{"formula": "Li2 Mo2 O7", "sg": "C2/m, No. 12", "xc": "r2SCAN", "energy of formation [eV per atom]": -2.20}